Calculated properties

CCSD(T)//ωB97X-D3(BJ) gives the gas-phase dissociative ionization e⁻ + SiCl3(OiPr) → SiCl3 + OiPr⁺ (rearranged) + 2 e⁻ (remark: not checked against measurements) a thermochemical reaction threshold ΔE(0 K) of 10.90 eV.
B2GP-PLYP-D3(BJ)//ωB97X-D3(BJ) predicts that the gas-phase dissociative ionization e⁻ + Pd(MeCp)(allyl) → Pd(allyl)⁺ + MeCp + 2 e⁻ (remark: not checked against measurements) has a thermochemical reaction threshold ΔE(0 K) of 9.65 eV.
B2GP-PLYP-D3(BJ)//ωB97X-D3(BJ) predicts that GeH3(N(SiMe3)2) + e⁻ → GeH3 + [N(SiMe3)2]⁺ (rearranged) + 2 e⁻, gas phase (hmds: bis(trimethylsilyl)amido) (remark: not checked against measurements) has a thermochemical reaction threshold ΔE(0 K) of 9.46 eV.
r²SCAN-D4//ωB97X-D3(BJ) gives the gas-phase dissociative electron attachment e⁻ + PdCp2 → PdCp⁻ (rearranged) + Cp (remark: not checked against measurements; a ground state's spin is unsure) a thermochemical reaction threshold ΔE(0 K) of 1.35 eV.
CCSD(T)//ωB97X-D3(BJ) predicts that the gas-phase ion-pair formation e⁻ + Rh(CO)(NH3) → Rh(NH3)⁻ (as loosely held pieces) + CO⁺ + e⁻ (remark: not checked against measurements) has a thermochemical reaction threshold ΔE(0 K) of 16.22 eV.
B2GP-PLYP-D3(BJ)//ωB97X-D3(BJ) gives the gas-phase dissociative electron attachment e⁻ + Ni(allyl)(hfac) → Ni(hfac)⁻ + allyl (hfac: hexafluoroacetylacetonato) (remark: not checked against measurements; the double hybrid and the other functionals disagree; a ground state's spin is unsure; spin-contaminated; an electronic state is unsure) a thermochemical reaction threshold ΔE(0 K) of 2.11 eV.
B2GP-PLYP-D3(BJ)//ωB97X-D3(BJ) predicts that the gas-phase dissociative electron attachment e⁻ + YPhCl2 → YPhCl + Cl⁻ (remark: not checked against measurements) has a thermochemical reaction threshold ΔE(0 K) of 1.83 eV.
B2GP-PLYP-D3(BJ)//ωB97X-D3(BJ) gives the reaction Cr(CO)5(NH3)(g) + e⁻ → Cr(CO)4(NH3)⁺(g) + CO(g) + 2e⁻ (remark: not checked against measurements; the double hybrid and the other functionals disagree; a ground state's spin is unsure; spin-contaminated) a thermochemical reaction threshold ΔE(0 K) of 10.01 eV.
ωB97M-V//ωB97X-D3(BJ) predicts that the gas-phase dissociative electron attachment e⁻ + Hf(NMe2)3(NSi2H6) → Hf(NMe2)2(NSi2H6)⁻ + NMe2 (remark: not checked against measurements) has a thermochemical reaction threshold ΔE(0 K) of 3.60 eV.
r²SCAN-D4//ωB97X-D3(BJ) gives the gas-phase dissociative electron attachment e⁻ + Co(EtCp)F → Co(EtCp)⁻ + F (remark: not checked against measurements) a thermochemical reaction threshold ΔE(0 K) of 4.50 eV.
r²SCAN-D4//ωB97X-D3(BJ) gives the gas-phase dissociative electron attachment e⁻ + YEt2(OH) → YEt2 + OH⁻ (remark: not checked against measurements) a thermochemical reaction threshold ΔE(0 K) of 3.77 eV.
B2GP-PLYP-D3(BJ)//ωB97X-D3(BJ) predicts that the gas-phase dissociative ionization of the MoCl5–pyridine complex to the pyridine radical cation, neutral MoCl5 and 2 electrons (py: pyridine) (remark: not checked against measurements) has a thermochemical reaction threshold ΔE(0 K) of 10.37 eV.
PBE0-D3(BJ)//ωB97X-D3(BJ) predicts that the gas-phase dissociative ionization e⁻ + YCl3(NMe3) → YCl3 + NMe3⁺ + 2 e⁻ (remark: not checked against measurements) has a thermochemical reaction threshold ΔE(0 K) of 9.28 eV.
r²SCAN-D4//ωB97X-D3(BJ) predicts that the gas-phase ion-pair formation e⁻ + NbO(OH)(OiPr)2 → NbO(OH)(OiPr)⁻ + OiPr⁺ (rearranged) + e⁻ (remark: not checked against measurements) has a thermochemical reaction threshold ΔE(0 K) of 9.56 eV.
B2GP-PLYP-D3(BJ)//ωB97X-D3(BJ) gives the reaction Fe(CO)3(PF3)(g) + e⁻ → Fe(CO)2(PF3)⁺(g) + CO(g) + 2e⁻ (remark: not checked against measurements; a ground state's spin is unsure; spin-contaminated) a thermochemical reaction threshold ΔE(0 K) of 9.28 eV.
ωB97M-V//ωB97X-D3(BJ) predicts that the gas-phase dissociative ionization e⁻ + MgPh2 → MgPh⁺ + Ph + 2 e⁻ (remark: not checked against measurements) has a thermochemical reaction threshold ΔE(0 K) of 9.68 eV.